Computed values

Compound, Symmetry, Case, Functional, Remark, Lowest q = 0 optical phonon frequency ν_opt (minus sign if imaginary) [1/cm]
Ba₂BiO₆Sb, "R-3, No. 148", keeping the Sr₂BiSbO₆ lattice, r2SCAN, -, 59.24
Ga₂La, "I4₁/amd, No. 141", -, PET-MAD-S 1.6 (machine-learned potential), -, -33.21
HMgPRa, "P3m1, No. 156", (0001) in-plane biaxial strain of +0.5%, HSEsol, -, 126.2
VAg, P4/nmm, -, HISS, -, -67.14
AuRh, "P-6m2, No. 187", -, r2SCAN, -, 78.16
Fe₂Mg₂Y, "I4/mmm, No. 139", -, HSE06, "doubtful: the run may have ended in a false, metastable or unconverged electronic or spin state", -349.4
CdCuGaS₃, "Cm, No. 8", -, LDA, -, 56.56
Ga4AsPSb2, I-4, -, LDA, -, 66.87